DFT results

Task: estimate the r2SCAN meta-GGA result for Sc2V4Si3C3 (space group C2/c, monoclinic).
Answer: shortest V–C bond length 1.99 angstrom, shortest Sc–C bond length 2.28 angstrom and Si–Si nearest-neighbor distance 2.60 angstrom

Task: estimate the r2SCAN+rVV10 result for Tl3Pr2NdTe6 (space group C2/m, monoclinic).
Answer: shortest Nd–Te bond length 3.18 angstrom, shortest Pr–Te bond length 3.20 angstrom and shortest Tl–Te bond length 3.44 angstrom

Task: estimate the r2SCAN meta-GGA result for Sr4(BO3)2(O2) (space group P-1, triclinic).
Answer: shortest B–O bond length 1.37 angstrom, O–O nearest-neighbor distance 1.49 angstrom and shortest Sr–O bond length 2.45 angstrom

Q: What does r2SCAN meta-GGA give for NiPd3Sn6 (space group P21/c)?
A: The shortest Ni–Sn bond length is 2.50 angstrom and the shortest Pd–Sn bond length is 2.65 angstrom.

Q: What does r2SCAN meta-GGA give for La2Rh5Zn2In (space group P4/mbm, tetragonal)?
A: The shortest Rh–Zn bond length is 2.50 angstrom, the shortest La–Zn bond length is 2.81 angstrom and the shortest Rh–In bond length is 2.84 angstrom.

Task: estimate the r2SCAN meta-GGA result for Li2PaTaO6 (space group P21/c, monoclinic).
Answer: shortest Li–O bond length 1.95 angstrom, shortest Ta–O bond length 1.99 angstrom and shortest Pa–O bond length 2.17 angstrom

Task: estimate the r2SCAN meta-GGA result for Sc12CuIn3 (space group P4/mmm, tetragonal).
Answer: shortest Sc–Cu bond length 3.03 angstrom, Sc–Sc nearest-neighbor distance 3.03 angstrom and shortest Sc–In bond length 3.19 angstrom

Q: What does r2SCAN meta-GGA give for TaMoFe (space group P4/nmm, tetragonal)?
A: The Fe–Fe nearest-neighbor distance is 2.59 angstrom, the shortest Ta–Fe bond length is 2.65 angstrom and the Mo–Mo nearest-neighbor distance is 2.69 angstrom.